Calculated properties

Zn2PbMnO6 [R3]
functional: HSE
calculated energy gap: 2.46 eV

W2Mo8Cr [C2/m]
functional: BEEF-vdW
calculated energy gap: 0.00 eV

MgYAgAu [I4/mmm]
functional: GGA-PBEsol
calculated energy gap: 0.00 eV

InAl4AsSbP3 [Cm]
functional: r²SCAN
calculated energy gap: 1.13 eV